{"compound": "orthorhombic tridymite (SiO2)", "space_group": "C2221", "system": "+1% uniaxial strain along [001]", "method": "Tersoff (force field)", "energy relative to the unstrained structure [meV/atom]": 0.226, "uniaxial normal stress (compression negative) [GPa]": 0.439}
{"compound": "tetragonal perovskite KNbO3", "system": "-2.25% uniaxial strain along [110]", "method": "r2SCAN", "energy relative to the unstrained structure [meV/atom]": 5.411, "uniaxial normal stress (compression negative) [GPa]": -5.881}
{"compound": "TmAgGe", "space_group": "#189", "system": "-1.5% biaxial strain in the (0001) plane", "method": "MACE-MPA-0 (machine-learned potential)", "energy relative to the unstrained structure [meV/atom]": 4.145, "mean in-plane stress (negative in compression) [GPa]": -2.248}
{"compound": "Ti3CuAl2", "space_group": "#10", "system": "+4.5% shear strain between [001] and [010]", "method": "PET-OMat-S (machine-learned potential)", "energy relative to the unstrained structure [meV/atom]": 5.365, "shear component of the stress tensor [GPa]": 2.458}
{"compound": "ordered CdS0.25Se0.5Te0.25", "space_group": "#156", "system": "+1% biaxial strain in the (0001) plane, other dimensions held", "method": "Stillinger-Weber (force field)", "energy relative to the unstrained structure [meV/atom]": 2.074, "mean in-plane stress (negative in compression) [GPa]": 1.159}
{"compound": "beta-LiAl", "space_group": "Fd-3m", "system": "+2% uniaxial strain along [001]", "method": "PET-OMAD-S (machine-learned potential)", "energy relative to the unstrained structure [meV/atom]": 0.788, "uniaxial normal stress (compression negative) [GPa]": 0.790}
{"compound": "MoSeTe", "space_group": "#187", "system": "+1.2% biaxial strain in the (0001) plane", "method": "LDA", "energy relative to the unstrained structure [meV/atom]": 3.451, "mean in-plane stress (negative in compression) [GPa]": 2.319}
{"compound": "Ti2PtNiSi4", "space_group": "#6", "system": "+1.6% biaxial strain in the (001) plane, other dimensions held", "method": "MACE-MPA-0 (machine-learned potential)", "energy relative to the unstrained structure [meV/atom]": 4.681, "mean in-plane stress (negative in compression) [GPa]": 3.074}
{"compound": "Ti3GeO8", "space_group": "Pm", "system": "-2% uniaxial strain along [010]", "method": "PBEsol", "energy relative to the unstrained structure [meV/atom]": 2.077, "uniaxial normal stress (compression negative) [GPa]": -1.682}
{"compound": "MnFeAlSb", "space_group": "#4", "system": "+3% uniaxial strain along [001], other dimensions held", "method": "SevenNet-0 (machine-learned potential)", "energy relative to the unstrained structure [meV/atom]": 5.399, "uniaxial normal stress (compression negative) [GPa]": 3.976}
{"compound": "Ag5LiF6", "space_group": "P-3m1", "system": "-2% biaxial strain in the (0001) plane", "method": "PET-MAD-S 1.6 (machine-learned potential)", "energy relative to the unstrained structure [meV/atom]": 2.106, "mean in-plane stress (negative in compression) [GPa]": -1.361}
{"compound": "ordered W0.75Mo0.25O3", "space_group": "#107", "system": "-2.4% uniaxial strain along [110]", "method": "r2SCAN", "energy relative to the unstrained structure [meV/atom]": 5.942, "uniaxial normal stress (compression negative) [GPa]": -5.475}
{"compound": "TiW", "space_group": "#65", "system": "+2% biaxial strain in the (001) plane", "method": "EAM (force field)", "energy relative to the unstrained structure [meV/atom]": 15.30, "mean in-plane stress (negative in compression) [GPa]": 7.101}
{"compound": "ordered CuGa0.5In0.5Se2", "space_group": "#82", "system": "-1.2% biaxial strain in the (001) plane", "method": "r2SCAN", "remark": "doubtful: it includes the strain energy of another functional's geometry", "energy relative to the unstrained structure [meV/atom]": 3.348}
{"compound": "hcp Fe", "system": "+3% uniaxial strain along [11-20]", "method": "EAM (force field)", "remark": "doubtful", "energy relative to the unstrained structure [meV/atom]": -32.82, "uniaxial normal stress (compression negative) [GPa]": -6.719}
{"compound": "ordered In0.5Ga0.5P0.5Sb0.5", "space_group": "#25", "system": "-2.4% biaxial strain in the (001) plane", "method": "PBE", "energy relative to the unstrained structure [meV/atom]": 8.974, "mean in-plane stress (negative in compression) [GPa]": -2.127}
{"compound": "NaBiS2", "space_group": "#166", "system": "+1% uniaxial strain along [11-20]", "method": "PBEsol", "energy relative to the unstrained structure [meV/atom]": 0.511, "uniaxial normal stress (compression negative) [GPa]": 0.728}
{"compound": "CuAlTe2", "system": "freestanding sheet, +1.5% uniaxial strain in its plane, at right angles to a shortest lattice vector", "method": "PBEsol", "energy relative to the unstrained structure [meV/atom]": 1.580, "2D uniaxial stress σ (positive in tension) [N/m]": 0.852}
{"compound": "Ba2TiSnO6", "space_group": "#225", "system": "+2.4% biaxial strain in the (001) plane", "method": "PBEsol", "energy relative to the unstrained structure [meV/atom]": 13.94, "mean in-plane stress (negative in compression) [GPa]": 6.965}
{"compound": "YScIn2N4", "space_group": "Pmmm", "system": "+1% uniaxial strain along [001]", "method": "PET-MAD-S 1.6 (machine-learned potential)", "energy relative to the unstrained structure [meV/atom]": 1.249, "uniaxial normal stress (compression negative) [GPa]": 3.106}
{"compound": "ordered PbS0.5Se0.5", "space_group": "#123", "system": "+3% uniaxial strain along [001]", "method": "MACE-MPA-0 (machine-learned potential)", "energy relative to the unstrained structure [meV/atom]": 7.142, "uniaxial normal stress (compression negative) [GPa]": 2.490}
{"compound": "Sr2HfTiO6", "space_group": "Amm2", "system": "+1.5% shear strain between [001] and [100]", "method": "r2SCAN", "energy relative to the unstrained structure [meV/atom]": 0.862, "shear component of the stress tensor [GPa]": 1.409}
{"compound": "NiAs-type NiSe", "system": "-1% biaxial strain in the (11-20) plane", "method": "PET-MAD-S 1.6 (machine-learned potential)", "energy relative to the unstrained structure [meV/atom]": 1.058, "mean in-plane stress (negative in compression) [GPa]": -1.194}
{"compound": "MgZn2O3", "space_group": "Cm", "system": "+1.2% biaxial strain in the (100) plane", "method": "rigid-ion Morse (force field)", "energy relative to the unstrained structure [meV/atom]": 1.879, "mean in-plane stress (negative in compression) [GPa]": 2.135}
{"compound": "Ti", "space_group": "#191", "system": "+3% biaxial strain in the (10-10) plane, other dimensions held", "method": "GFN1-xTB (tight binding)", "energy relative to the unstrained structure [meV/atom]": 32.94, "mean in-plane stress (negative in compression) [GPa]": 8.121}
{"compound": "MgZnSiO4", "space_group": "Imma", "system": "+2.4% uniaxial strain along [001], other dimensions held", "method": "PBEsol", "energy relative to the unstrained structure [meV/atom]": 4.572, "uniaxial normal stress (compression negative) [GPa]": 6.586}
{"compound": "K5AuAs2", "space_group": "#194", "system": "+1.6% biaxial strain in the (10-10) plane, other dimensions held", "method": "CHGNet 0.3.0 (machine-learned potential)", "energy relative to the unstrained structure [meV/atom]": 1.694, "mean in-plane stress (negative in compression) [GPa]": 0.446}
{"compound": "YTaO4", "space_group": "I-4m2", "system": "+0.8% biaxial strain in the (001) plane", "method": "MACE-MPA-0+D3(BJ) (machine-learned potential)", "energy relative to the unstrained structure [meV/atom]": 1.430, "mean in-plane stress (negative in compression) [GPa]": 1.900}
{"compound": "Rb2Sn2O3", "space_group": "#166", "system": "+1% biaxial strain in the (0001) plane, other dimensions held", "method": "PBE", "energy relative to the unstrained structure [meV/atom]": 1.135, "mean in-plane stress (negative in compression) [GPa]": 0.892}
{"compound": "ordered Mg0.5Zn0.5O", "space_group": "#26", "system": "+3% uniaxial strain along [100], other dimensions held", "method": "PBEsol", "energy relative to the unstrained structure [meV/atom]": 6.449, "uniaxial normal stress (compression negative) [GPa]": 5.735}
{"compound": "ScIn2GaO6", "space_group": "#146", "system": "+2.4% biaxial strain in the (0001) plane", "method": "MACE-MPA-0 (machine-learned potential)", "energy relative to the unstrained structure [meV/atom]": 13.21, "mean in-plane stress (negative in compression) [GPa]": 7.167}
{"compound": "ordered Sn0.75Ge0.25Se2", "space_group": "#10", "system": "+2% uniaxial strain along [100], other dimensions held", "method": "PBE+D3(BJ)", "energy relative to the unstrained structure [meV/atom]": 3.085, "uniaxial normal stress (compression negative) [GPa]": 2.024}